pyrite-type PdAs2, electron carriers
functional: HSE06 with spin–orbit coupling
S (300 K, doping 1e+18 cm⁻³): 14 μV K⁻¹
S (300 K, doping 1e+19 cm⁻³): 14 μV K⁻¹
S (300 K, doping 1e+20 cm⁻³): 10 μV K⁻¹
S (300 K, doping 1e+21 cm⁻³): -30 μV K⁻¹